Simulation summary

Calculations on Ca6Ag16N (Im-3m) with r²SCAN yield a C_abs/V of a small sphere in water (400–700 nm) of 40 μm²/μm³ and a C_abs/V of a small sphere in water (700–1350 nm) of 3.9 μm²/μm³. With r²SCAN, we obtain for cubic C3O9Rb2Sr2 (I213) a modulus of rigidity (G) of 20.4 GPa, a Young's modulus of 53.4 GPa, a Poisson's ratio of 0.31, a theoretical density of 3.67 g/cm^3, a bulk modulus of 46.4 GPa and an A^U of 0.77. With r²SCAN, we obtain for La2PdAuGe2 (P-6m2) an average Bader charge of La of 1.65 e, an average Bader charge of Pd of -0.91 e, an average Bader charge of Au of -1.06 e and an average Bader charge of Ge of -0.66 e. Calculations on monoclinic KMn6O24P7 (P21/m) with HSE yield a calculated bandgap of 5.37 eV. Calculations on CeAgSn (P63mc) with r²SCAN yield an average volume per atom of 25.9 Å³ per atom. Calculations on CsNa4Cu3F12 (Im-3) with r²SCAN yield an average Bader charge of Cs of 0.91 e, an average Bader charge of Na of 0.90 e, an average Bader charge of Cu of 1.43 e and an average Bader charge of F of -0.74 e. With r²SCAN, we obtain for monoclinic In3La2Pd2 (C2/m) a real part ε1 of the complex permittivity for 633 nm light of -6.9 and an imaginary part of the dielectric constant at a wavelength of 633 nm of 19. Calculations on monoclinic GeLa2Pd6 (C2/m) with r²SCAN yield an average Bader charge of La of 1.56 e, an average Bader charge of Pd of -0.54 e and an average Bader charge of Ge of 0.13 e. Calculations on orthorhombic FeSc6 (Pnma) with r²SCAN yield a formation energy per atom of 0.07 eV per atom. With r²SCAN, we obtain for triclinic B4Ir4Pd (P-1) an average volume per atom of 12.8 Å³ per atom. Calculations on Mg2Sr Laves phase with r²SCAN yield a reflectance dip wavelength of 520 nm and a R at the reflectance dip of 62 %. Calculations on tetragonal Co4Ga8Sc (I4/mmm) with r²SCAN yield a worst-axis ρ0λ of 19.0 ×10⁻¹⁶ Ω m². Calculations on tetragonal CrRuTa2 (P4/mmm) with r²SCAN yield a DOS at the Fermi level (SOC included) of 0.27 per eV per atom and a binding energy per atom relative to free atoms (SOC included) of 6.45 eV per atom. Calculations on C24H30N4NiO2 (P-1) with r2SCAN+rVV10 yield an O quadrupolar coupling constant CQ (absolute value) of 6.68 MHz and a highest zero-field quadrupole resonance frequency of the O nuclei of 1.83 MHz. With r²SCAN, we obtain for Sr4Zn3In (Pmm2) an average Bader volume per Sr atom of 24.5 Å^3, an average Bader volume per Zn atom of 38.7 Å^3 and an average Bader volume per In atom of 46.1 Å^3. Calculations on CsCdRhF6 (Imma) with r²SCAN yield a 5p-projected electron count per Cs site in the occupied bands of 6.0, a cesium 5p band centre (filled states only, valence band top at zero) of -6.95 eV, a 4d-projected electron count per Cd site in the occupied bands of 9.9, a cadmium 4d band centre (filled states only, valence band top at zero) of -6.56 eV, a 4d-projected electron count per Rh site in the occupied bands of 7.0 and a rhodium 4d band centre (filled states only, valence band top at zero) of -1.93 eV. With r²SCAN, we obtain for orthorhombic CoRh2Sr2 (Immm) a Sr-4d N(EF) per eV per Sr atom of 0.22, a Co-3d N(EF) per eV per Co atom of 0.45 and a Rh-4d N(EF) per eV per Rh atom of 0.75. Calculations on orthorhombic Nb2W (Fmmm) with r²SCAN yield a 4d-projected electron count per Nb site in the occupied bands of 4.3, an occupied Nb 4d band center relative to the Fermi level of -1.78 eV, a 5d-projected electron count per W site in the occupied bands of 4.9 and an occupied W 5d band center relative to the Fermi level of -2.21 eV. With r2SCAN+rVV10, we obtain for monoclinic Al2Ba2LaP4 (C2/m) an elastic stiffness C11 of 112 GPa, an elastic stiffness C12 of 30.3 GPa, an elastic stiffness C13 of 26.9 GPa, an elastic stiffness C22 of 87.6 GPa, an elastic stiffness C23 of 38.7 GPa and an elastic stiffness C33 of 88.8 GPa. Calculations on cubic FeHfRuSc (F-43m) with r²SCAN yield a formation energy per atom of -0.35 eV per atom. Calculations on hexagonal Ag2In3Mg3Ni (P-62m) with r²SCAN yield a modulus of rigidity (G) of 29.9 GPa, a Young's modulus of 78.8 GPa, a Poisson's ratio of 0.32, a theoretical density of 6.70 g/cm^3, a bulk modulus of 70.5 GPa and an A^U of 0.14. With r²SCAN, we obtain for orthorhombic Au3Ga2Pt (Cmc21) an interband imaginary permittivity ε″ at 0.5 eV of 110, an interband imaginary permittivity ε″ at 0.75 eV of 59, an interband imaginary permittivity ε″ at 1 eV of 39, an interband imaginary permittivity ε″ at 1.25 eV of 35, an interband imaginary permittivity ε″ at 1.5 eV of 29 and an interband imaginary permittivity ε″ at 2 eV of 23. With r2SCAN+U, we obtain for tetragonal AlBa2O6W (I4/mmm) a hydrostatic pressure coefficient of the energy gap of -12.4 meV/GPa, a calculated band gap volume deformation potential of 2.17 eV, a calculated direct-gap volume deformation potential aV of 2.17 eV, a log-log slope of magnetic moment versus volume of 0.30 and a bulk modulus of 175 GPa. With r²SCAN, we obtain for tetragonal AgAu4Pd5 (P4/mmm) a DOS at the Fermi level (SOC included) of 0.48 per eV per atom. With r2SCAN+rVV10, we obtain for cubic CaSe8Y6 (Fm-3m) an interband imaginary permittivity ε″ at 0.5 eV of 1.6, an interband imaginary permittivity ε″ at 0.75 eV of 0.71, an interband imaginary permittivity ε″ at 1 eV of 1.7, an interband imaginary permittivity ε″ at 1.25 eV of 5.0, an interband imaginary permittivity ε″ at 1.5 eV of 2.0 and an interband imaginary permittivity ε″ at 2 eV of 1.1. Calculations on cubic AlCl6Fr2Tl (Fm-3m) with r2SCAN+rVV10 shifted to the HSE06 gap yield a static refractive index n(0) of 1.81, an electronic dielectric constant of 3.28, a n(589 nm) of 1.85, an Abbe number of 32, an optical absorption edge at 1 μm⁻¹ (direct transitions only) of 5.08 eV and a calculated absorption threshold measured from the band-gap energy of 0.46 eV. With r²SCAN, we obtain for hexagonal Ca5La (P-62m) a plasma frequency ωp of 1.44 eV, a root-mean-square Fermi velocity of 2.20 ×10⁵ m/s, a resistivity–mean free path product (ρλ) of 57.2 ×10⁻¹⁶ Ω m², a minimum plasma frequency of 1.19 eV, a largest intraband plasma frequency of 1.84 eV and a ρλ product along the best axis of 37.9 ×10⁻¹⁶ Ω m². With r²SCAN, we obtain for orthorhombic GaMg14Nb (Amm2) a number of interstitial electrons per formula unit of 1.12. Calculations on monoclinic K3NpS6Zr2 (C2/m) with r²SCAN yield a principal component of the electric field gradient at the zirconium site of -1.41 ×10²¹ V/m², an electric field gradient asymmetry η at the zirconium nucleus of 0.41, a Zr quadrupolar coupling constant CQ (absolute value) of 6.01 MHz and a highest zero-field quadrupole resonance frequency of the Zr nuclei of 1.75 MHz. Calculations on VRh2Pd (P4/mmm) with r²SCAN yield a C_abs/V of a small sphere in water (400–700 nm) of 7.2 μm²/μm³ and a C_abs/V of a small sphere in water (700–1350 nm) of 2.2 μm²/μm³. Calculations on tetragonal In4PdY5 (P4/mmm) with r²SCAN (remark: metallic, and in good metals electrons carry most of the heat) yield a ratio of bulk modulus to shear modulus of 2.33, a compressional wave velocity of 3.99 km/s, a transverse sound velocity of 2.08 km/s, a Debye sound velocity vD of 2.33 km/s, a θ_Debye of 236 K and a minimal lattice thermal conductivity (k_min) of 0.52 W/(m·K). With r2SCAN+rVV10, we obtain for Tl2NpCl6 (P21/c) a magnitude of the Np spin magnetic moment with spin-orbit coupling of 2.71 μB and a total spin magnetization with SOC of 2.87 μB per formula unit.